Calculated properties

Q: What does LDA give for rhombohedral Zn<sub>3</sub>CdMg<sub>2</sub>O<sub>6</sub> in R3 (remark: doubtful: it includes the strain energy of another functional's geometry)?
A: The formation energy is -2.01 eV/atom.